{"formula": "bare monoclinic HfO2(-111)", "case": "C atom (bonded to 3 H and In; C-In 2.18 Å) of intact adsorbed InMe3, coverage 0.76 per nm²", "xc": "HSE06 ΔSCF on r2SCAN+rVV10 geometries", "remark": "its lab check passed, but had no case like this", "E_B(C 1s) (adsorbate-free surface E_vac = 0, calibrated to one experimental line) [eV]": 288.77}
{"formula": "SiO2 (amorphous, dried, strained and exposed Si, free OH: 1.4/nm²)", "case": "C atom (in C7H5CoO2; bonded to O and Co) of reacted CoCp(CO)2 (inserted into a surface Si-O bond), coverage 0.69 per nm²", "xc": "r2SCAN ΔSCF on r2SCAN+rVV10 geometries", "remark": "its lab check passed, but had no case like this; one small patch, and a learned potential made the glass; the surface is metastable, as it has a lower form; other products may be lower; less sure, as electrons probably drifted into a level that the hole pulls down", "E_B(C 1s) (adsorbate-free surface E_vac = 0, calibrated to one experimental line) [eV]": 293.35}
{"formula": "uncovered (0001) face of ruthenium", "case": "C atom (in C4H10NSi; bonded to 2 H and C, and to 2 Ru of the surface) of reacted SiH3(NEt2) (split into C4H10NSi (on Ru) and 3 × H (on Ru)), coverage 0.99 per nm²", "xc": "PBEsol ΔSCF on r2SCAN+rVV10 geometries", "remark": "its lab check passed, but had no case like this; other products may be lower", "C 1s BE (vs. E_F, one-point calibration to experiment) [eV]": 284.15}
{"formula": "2×1-reconstructed Si(100) slab with both atoms of every dimer singly Cl-terminated", "case": "C atom (in C8H24N4Zr; bonded to 3 H and N; one of 8 alike) of reacted Zr(NMe2)4 (split into C6H18ClN3Zr (with Cl from the slab, with no bond to the surface) and C2H6N (on Si)), coverage 0.85 per nm²", "xc": "HSE06 ΔSCF on r2SCAN+rVV10 geometries", "remark": "its lab check passed, but had no case like this; other products may be lower", "E_B(C 1s) (adsorbate-free surface E_vac = 0, calibrated to one experimental line) [eV]": 291.01}